Within HSE06, Cu on Al's site in alpha-Al2O3 [R-3c] (charge 0, spin 1, about C3 symmetry, nucleus: Al with 6 O at 1.86 to 1.97 Å, 2.64 Å from the atom with the most spin) (remark: the isotropic part lacks core polarization) is found to have an a_iso(²⁷Al) of -3.79 MHz and a ²⁷Al anisotropic hyperfine constant b (A∥ = a + 2b) of 0.69 MHz.
Within B3LYP-D4/C-PCM, the third intermediate in the aqueous cleavage of the Si-O bond of Si(NH2)2(OH)-OSiH3 (a cluster model of silicon oxynitride) by H3PO4 (3 further explicit waters, etchant at 1 mol/L, associative path; at this point: adduct) is found to have a Si–O_LG distance (LG: leaving group) of 1.696 angstrom.
Within PBE0-D3(BJ)//ωB97X-D3(BJ), the gas-phase dissociative electron attachment e⁻ + C2F5CN → CF3CFCN + F⁻ (parent molecule: pentafluoropropionitrile) (remark: not checked against measurements) is found to have a thermochemical threshold E_th(0 K) of 1.08 eV.
Within transition-state theory on r2SCAN+rVV10, the reaction B-N + H2O → B-OH + H-N of one molecule with one B-N bond in a-SiBCN (8 at.% H, Si28B24N54C8H10 supercell) (for one 1.45 Å bond chosen for a low-energy transition state, attacked B bonded to 3 N, leaving N bonded to 1 H and 2 B at 104° and 118° to that bond) (remark: not checked against measurements; the glass is a bond-switching model; other bonds change too; includes the molecule's move from another atom, where it may react more easily; the attacked bond doesn't fully break; no tunnelling or back reaction) is found to have a log₁₀ A (pre-exponential factor A in s⁻¹, with zero-point correction, 25 °C) of 15.3, a log₁₀ A (pre-exponential factor A in s⁻¹, with zero-point correction, 400 °C) of 14.3 and a log₁₀ A (pre-exponential factor A in s⁻¹, with zero-point correction, 900 °C) of 14.1.
Mo_i diffusion in Ti2N [P42/mnm] was studied in r2SCAN (remark: not checked against measurements; a lower, disordered structure isn't counted), where its diffusion barrier along [001] equals 0.41 eV, its migration barrier in all three dimensions equals 0.83 eV and its solution energy at the highest saddle point, relative to bulk Mo equals 6.50 eV.
Within PBE0-D3(BJ)/SMD//B3LYP-D4, Si(CH3)2(OH)–CH3 + OH⁻(aq) (Si–C cleavage, low-k SiCOH cluster model) (3 extra explicit H2O, [etchant] = 1 M, direct route, no adduct) (remark: this method missed its lab check; the change with temperature is unreliable; B3LYP-D4 and ωB97M-V disagree, so the saddle may be misplaced) is found to have a base-10 logarithm of the per-bond Eyring rate in s⁻¹ at 80 °C and an etchant concentration of 1 mol L⁻¹ of -11.4.
the reaction SiClI* → SiCl* + I* on Si-terminated MnP-type RhSi(011) (axes b < a < c) was studied in optB88-vdW//rev-vdW-DF2 (remark: not checked against measurements), where its reaction energy at infinite separation of the adsorbed species equals 0.05 eV.
the gas-phase dissociation RhI3⁺ (rearranged) → RhI2 + I⁺ was studied in ωB97M-V//ωB97X-D3(BJ) (remark: not checked against measurements; includes a large, rough spin-orbit shift; a ground state's spin is unsure), where its fragmentation energy at 0 K equals 2.97 eV.
the gas-phase reaction LaCl2(NiPr2) → LaCl2 + NiPr2 was studied in a collision-limit estimate on r2SCAN-D4//PBE0-D3(BJ) (remark: not checked against measurements), where its log10 of the upper limit to the high-pressure-limit rate constant (s⁻¹) at 200 °C equals -19.0, its log10 of the upper limit to the high-pressure-limit rate constant (s⁻¹) at 300 °C equals -12.3 and its log10 of the upper limit to the high-pressure-limit rate constant (s⁻¹) at 400 °C equals -7.5.
An ordered monolayer of the thiol C6H5F9S (R-SH → RS* + ½ H2, R = 1H,1H,2H,2H-perfluorohexyl) on Ag(111) (clean surface) (1-molecule cell, 2.78 molecules/nm²) was studied in rev-vdW-DF2 (remark: this kind of calculation missed its lab check; without the metal adatoms that real thiolates bind), where its SAM thickness (uncoated surface's top atom to molecules' top atom, H atoms excluded) equals 8.0 angstrom.
Within HSE06 (partly with r2SCAN force constants) + T-matrix and Boltzmann transport, Au on C's site in 4H-SiC [P63mc] (4H polytype, hexagonal (h) C site, charge +3, no free-carrier scattering, 1e20 defects/cm³) (remark: the same calculation in r2SCAN missed its lab check on dopants that give free carriers; the defect's scattering is probably a little low; from a small supercell, whose images affect the defect strongly) is found to have an average defect scattering rate of 2 THz phonons from the force-constant difference alone of 0.43 ns⁻¹, an average defect scattering rate of 3 THz phonons from the force-constant difference alone of 3.0 ns⁻¹, an average defect scattering rate of 4 THz phonons from the force-constant difference alone of 30 ns⁻¹, an average defect scattering rate of 6 THz phonons from the force-constant difference alone of 72 ns⁻¹, an average defect scattering rate of 8 THz phonons from the force-constant difference alone of 110 ns⁻¹ and an average defect scattering rate of 12 THz phonons from the force-constant difference alone of 110 ns⁻¹.
Within ωB97X-D3(BJ), gaseous SnH2(PMe3) (name: dihydrido(trimethylphosphine)tin) is found to have a zero-point energy E_ZP of 3.462 eV.
Within r2SCAN+rVV10, one Ag atom on free-standing graphene with a Stone-Wales defect (where it lands) (remark: the atom heals the defect) is found to have a net atomic charge of Ag from Bader analysis of 0.20 e, a Hirshfeld magnetic moment of Ag of 0.61 μ_B, a total magnetic moment of 1 μ_B and a closest Ag–C distance of 2.32 angstrom.
the reaction CH3NC(CH3)O* → CH3C(O)NCH2* + H* on Ru(0001) was studied in harmonic transition-state theory on RPBE//rev-vdW-DF2, where its log10(k_1/s⁻¹), forward step, T = 200 °C equals 7.5, its log10(k_1/s⁻¹), forward step, T = 300 °C equals 8.4, its log10(k_1/s⁻¹), forward step, T = 400 °C equals 9.1 and its log₁₀(k_−1/s⁻¹), reverse step, per site with θ = 1 for each reacting adsorbate, T = 300 °C equals 6.0.
An O atom (neighbours Zn at 1.95 Å (which has 4 O), Zn at 2.13 Å (4 O), In at 2.18 Å (5 O), In at 2.30 Å (6 O); 2.21 Å from the defect) at an O vacancy (charge +2; the missing O was bonded to 1 In and 4 Zn; nearest metals Zn at 2.0 Å, Zn at 2.0 Å, In at 2.3 Å, Zn at 2.8 Å and Zn at 2.9 Å) in indium zinc oxide (amorphous, 1 In per 3 Zn) (smeared by 1 eV, energy axis anchored to the peak position measured for ZnO) was studied in r2SCAN with half a core hole (remark: such values missed their lab check; a learned potential made the glass), where its O K-edge absorption onset at a cross section of 0.25 Mb equals 531.44 eV, its O K-edge XAS centroid (528–548 eV) equals 538.29 eV, its location of the 1st of 4 maxima in the O K-edge absorption cross-section equals 533.7 eV, its absorption peak position E_peak at the O K edge (peak 2 of 4) equals 535.6 eV, its hν at O K-edge XAS peak 3 of 4 equals 540.0 eV and its O K-edge XANES peak energy (peak 4 of 4) equals 546.0 eV.
Within r2SCAN, W on the Hf site in HfZrO4 [Pc] (spin-polarized, total moment 1 μB at charge state +1 and 2 μB at charge state 0) (remark: the host also self-traps holes; from an extrapolated curve; such barriers missed their lab check, and real ones can be far lower) is found to have a classical h⁺ capture barrier (CCD curve crossing, q_initial = 0) of 1.13 eV.